At the r²SCAN+rVV10 level, polar orthorhombic Hf0.5Zr0.5O2 (space group 29) with cation-site Lu at 12.5% and compensating O vacancies on 3.12% of the O sublattice (zero stress, single Hf14Zr14Lu4O62 SQS, single domain, axis 1 ∥ long axis, axis 3 ∥ P (fluorite reference)) (remark: not checked against measurements) shows a piezoelectric modulus d31 of 2.5 pm/V, a piezoelectric modulus d32 of -3.5 pm/V, a piezoelectric modulus d15 of 3.6 pm/V and a piezoelectric modulus d24 of 10.4 pm/V.
According to transition-state theory on r²SCAN+rVV10, the reaction Hf(NMe2)4 → Hf(NMe2)3* + NMe2* (Hf(NMe2)4 = tetrakis(dimethylamido)hafnium) at a full inhibitor layer of diethyl sulfide (bound by Et2S → C4H9S* + ½ H2; 2.7 per nm²), less one molecule per cell, on clean Cu(111) (10 Pa gas pressure, 1.48 nm² cell) (remark: not checked against measurements; an unconfirmed saddle; the inhibitors move aside, over an unknown barrier; with estimated vibrations) has a log10 A (s⁻¹), reaction from the adsorbed state, 250 °C of 9.9 and a log10[k(250 °C)/s⁻¹] for the adsorbed precursor state reacting of 2.6.
At the HSE06 at r²SCAN's lattice level, an O_i-Al_Zn pair in InGaZnO4 (P2/m) (Ga and Zn ordered in rows, charge -1, C1 symmetry, local vibrational mode: the 2nd highest of 5 found about its light atoms) (remark: its lab check passed, but had no case like this; further local modes may be missing) shows a harmonic vibrational frequency (84-site supercell, single k-point) of 913 cm^-1.
According to ωB97X-D3(BJ), gaseous MgFCl⁺ (doublet, cation of: chlorofluoromagnesium) has a zero point energy (ZPE) of 0.072 eV.
At the CCSD(T)//ωB97X-D3(BJ) level, gaseous CoCl(CO)2 (name: dicarbonylchlorocobalt) (remark: not checked against measurements; a large triples correction) shows an adiabatic ionization energy of 8.66 eV.
According to hybrid DFT (HSE06), interstitial hydrogen near the interface between amorphous Al2O3 and the underlying amorphous InGa3Zn2O8 (host a-Al2O3, depth from interface 2: 4.1 Å, bonded neighbors: 1 O at q = +1, 2 Al at q = -1) (remark: one site in one model; one charge is only metastable; its depth differs with its charge; this method missed its lab check; includes rebonding) has a configuration-coordinate difference ΔQ between the +1 and -1 charge states of 11.7 amu^½ Å.
According to rev-vdW-DF2, a single sulfur solute atom on a substitutional site 2.4 Å below the (111) surface of aluminum (S shifts off the site during geometry optimization) (remark: this method missed its lab check on pure metals) has a substitutional formation energy E_f (μ_S from gaseous H2S minus H2, μ_Al from bulk solid Al) of -0.12 eV and an E_segr from a like site at 4.7 Å depth to this site (negative if exothermic) of -0.27 eV.
According to ωB97X-D3(BJ), gaseous Re(OH)4⁺ (singlet, cation of: tetrahydroxorhenium) has a Hirshfeld charge on Re of 0.85 e and a partial charge per OH ligand by Hirshfeld partitioning of 0.04 e.
According to r²SCAN-D4//PBE0-D3(BJ), the gas-phase reaction AlH2(OEt) → AlH2(OH) + C2H4 (remark: not checked against measurements) has a ΔH‡_298K for a single step of 248.8 kJ mol⁻¹.
According to LAK + Landauer transport, Ta at the Σ3 (111) symmetric tilt boundary about [1-10] in bcc Mo (solute in place of Mo, solute density per area 2.91 nm⁻²) (remark: the same calculation in r2SCAN missed its lab check on pure metals' clean boundaries; the solute hardly binds there; the solute's site lies off the boundary plane; may not be converged) has an additional specific resistance due to the solute of 0.033 fΩ m², a RA product of 0.840 fΩ m², a R̄ of 49.4 % and a ballistic Landauer conductance per unit area of 0.5883 ×10¹⁵ S/m².
According to RPBE ΔSCF on r²SCAN+rVV10 geometries, a surface Ni atom (bonded to 5 Si, and to Ga of the adsorbate; 0.1 Å below the adsorbate-free surface's top heavy atom) beside intact adsorbed GaEt3 on bare Pnma-NiSi(010) (shortest cell edge along b) (surface coverage 0.89 nm⁻²) (remark: its lab check passed, but had no case like this; the thin slab distorts; the surface is metastable, as it has a lower form; partly dissociated, with a bond stretched by over 18%; at best metastable, as a reacted form is lower) has a nickel 2p3/2 core-electron binding energy shift (ΔCEBE) from the same level in the substrate of -0.56 eV.
At the ωB97M-V//ωB97X-D3(BJ) level, gaseous Mo(C2H5)F4 shows a multiplicity of the electronic ground state of 2.